(111)-oriented CoSi2 with a bare surface ending in the atomic planes Si, Co, Si, I atom (bonded to Si, and to Si and Co of the surface; one of 2 alike) of intact adsorbed SiI4, coverage 0.91 per nm² by r2SCAN ΔSCF on r2SCAN+rVV10 geometries (remark: not checked against measurements; at best metastable, as a reacted form is lower) => core-level I 3d5/2 binding-energy shift (relative to I bonded to Si in gaseous SiI4, after adding the adsorbate-free surface's work function) -1.47 eV, initial-state part of the I 3d5/2 shift (relative to I bonded to Si in gaseous SiI4, after adding the adsorbate-free surface's work function) 1.23 eV, final-state (screening) part of the I 3d5/2 shift (relative to I bonded to Si in gaseous SiI4, after adding the adsorbate-free surface's work function) -2.70 eV
reaction Mo((CH3)3CN)2(N(CH3)2)2* → Mo((CH3)3CN)(N(CH3)2)2* + (CH3)3CN* on Si-terminated tetragonal MoSi2(112) precovered with 3.6 I per nm², 1.65 nm² cell by rev-vdW-DF2 (remark: the surface itself rearranges) => Mo-N distance in the transition state (breaking bond) 3.06 Å, magnitude of the transition state's imaginary frequency (rigid slab) 178 cm-1, net Bader charge on the adsorbate in the transition state -1.02 e, zero-point correction to the forward barrier -0.07 eV
CsCl-type NiAl Σ3 (112)[1-10] symmetric tilt boundary with Ta replacing Ni, 1.24 solute atoms per nm² by RPBE (remark: not checked against measurements) => segregation energy from the same sort of site in bulk NiAl (negative if bound) (most stable site) -0.72 eV
Cu(110) with no preadsorbed species, band of the antisymmetric C-H stretch of CH3 bonded to Si (6 modes per cell) at the reacting site after the step SiMe3(NMe2) → SiMe3* + NMe2*, 1.1 nm² cell by DFT (PBEsol) (remark: the product may have lower forms) => mean length of the stretching bonds 1.105 Å
amorphous In-Ga-Zn-O (In:Ga:Zn = 1:4:1), O atom (bonded to 1 In, 1 Ga and 1 Zn; 3.53 Å from the defect) at an O vacancy holding two H (charge +2; as one H on metal and a hydroxyl; the missing O was bonded to 1 In, 1 Ga and 2 Zn; nearest metals Zn at 1.9 Å, Zn at 2.0 Å, Ga at 2.2 Å, In at 2.4 Å and Ga at 3.5 Å) by r2SCAN meta-GGA (remark: such values missed their lab check; a learned potential made the glass; the structure isn't a minimum in HSE06) => quadrupole coupling C_Q of ¹⁷O 5.62 MHz, field-gradient asymmetry η 0.30
(101) surface of α-cristobalite SiO2 with 4.9 Q³ silanols/nm², band of the O-H stretch of weakly hydrogen-bonded OH bonded to Si (the higher in wavenumber of 2 such; 3 modes per cell) at the reacting site before the step O-H* + SiMe3Cl → O-SiMe2Cl* + CH4, 1.6 nm² cell by DFT (PBEsol) => mean length of the stretching bonds 0.979 Å
short-circuited Ir(110)/ZrO2(100)/Ir(110) capacitor with a tetragonal (P42/nmc) film, 8 cation planes thick, clamped to the polar phase's lattice, pseudocubic indices, fourfold axis in the plane along the polar phase's long axis, fcc Ir strained to fit the film, abrupt single-domain model by PBEsol with a finer k-mesh on r2SCAN+rVV10 geometries (remark: not checked against measurements) => energy relative to the same capacitor with a polar film 37 meV per formula unit
pre-reactive complex for the protonolysis reaction AlH(CH3)2 + PH3 → AlH(CH3)(PH2) + CH4 in the gas phase, singlet by PBE0-D3(BJ)//ωB97X-D3(BJ) (remark: not checked against measurements) => enthalpy at 298 K relative to the separated reactants -53.2 kJ/mol
RuCp2 adsorbed on InP(100)-(2×2), ending in P dimers with one H each, coverage 0.72 per nm², intact by r2SCAN+rVV10 => deformation energy of the surface 0.00 eV, deformation energy of the adsorbate 0.01 eV, interaction energy of the deformed adsorbate and surface -0.66 eV, nonlocal dispersion term of the adsorption energy -0.47 eV
wurtzite AlN [P63mc], B on Al's site next to B on Al's site, charge +1, C1 symmetry, local vibrational mode: the highest of 2 by r2SCAN meta-GGA => share of the mode's kinetic energy (on the defect's B with the shorter distance to its nearest N) 0.59, share of the mode's kinetic energy (on an N 1.53 Å from the defect's B, the highest in share of 3 such) 0.13, share of the mode's kinetic energy (on an N 1.53 Å from the defect's B, the 2nd highest in share of 3 such) 0.08, share of the mode's kinetic energy (on an N 1.53 Å from the defect's B, the 3rd highest in share of 3 such) 0.03, angle of the motion from the c axis (for the defect's B with the shorter distance to its nearest N) 80 degrees
amorphous Al2O3 with 7.2 × 10¹⁴ F atoms/cm², etch step *AlF2 + *O + HF(g) + HF(g) → *AlF2-F + *O-H + HF(g) (HF splitting its H-F bond over AlF2 and O, with a second HF as the proton's relay), at a site with one Al that starts bonded to F at 1.65, F at 1.72, O at 1.79 and O at 1.82 Å, 1.11 nm² cell by rev-vdW-DF2//r2SCAN+rVV10 (remark: not checked against measurements; one patch of a glass that a learned potential made; one site of one small amorphous model; other bonds change too; the surface is metastable, as it has a lower form) => reaction energy (from the separated reactants to the separated products, at the best site found) -1.85 eV
beta-Ga2O3 [C2/m, monoclinic], Se on the O site, on the O site with 3 Ga neighbours at a mean 1.91 Å, net spin 0 μB at charge +2 and 1 μB at charge +1 by DD-r2SCAN (remark: a lower electronic state was found; one charge is never the lowest (negative U); one vibration describes it poorly; from an extrapolated curve; such barriers missed their lab check, and real ones can be far lower) => classical capture barrier from the configuration-coordinate curves (electron capture at charge +2) 0.08 eV
hydroxylated (-111) face of monoclinic-phase HfO2 bearing 2.3 terminal and 2.3 bridging OH groups per square nanometer, N atom (in C12H30N4W; bonded to C and W, and to Hf of the surface) of reacted W(NtBu)2(NMe2)2 (turned into C12H31N4OW (with OH from the slab, on Hf and O)), coverage 0.57 per nm² by HSE06 ΔSCF on r2SCAN+rVV10 geometries (remark: not checked against measurements; other products may be lower) => core-level N 1s binding-energy shift (relative to N bonded to C and W in gaseous W(NtBu)2(NMe2)2) -0.27 eV
SiH2(CH3)2* → SiH2CH3* + CH3* on Ni(111) by optB88-vdW//rev-vdW-DF2 (remark: the same calculation in rev-vdW-DF2 missed its lab check; the path may rise further; it probably has a faster way to split; only an estimate, as no saddle converged; further bonds break past the saddle) => activation barrier from the adsorbed reactant 0.04 eV, energy of the transition state relative to the gas-phase reactant -0.37 eV
Na2Si2O5 glass, one Ar atom, at one cell's lowest site, centred 3.01 Å from the nearest atom of the undisturbed glass, closest contact Ar to Na 3.04 Å, at rest by r2SCAN+rVV10 (remark: a learned potential made the glass) => Bader charge of Ar -0.02 e, largest displacement of an atom of the glass 0.05 Å, strain energy of the glass 0.00 eV
bare Pd(111), Cl atom (bonded to Mo, and to Pd of the surface; one of 2 alike) of intact adsorbed MoO2Cl2, coverage 0.95 per nm² by r2SCAN on r2SCAN+rVV10 geometries (remark: at best metastable, as a reacted form is lower) => Bader charge of Cl (ground state) -0.47 e, Bader charge of Cl (with the core hole, counting its charge) 0.00 e, adsorbate's gain of Bader electrons with the core hole (which overstates the charge transfer) 0.65, range of the initial-state Cl 2p3/2 shifts over the like atoms (highest less lowest) 0.07 eV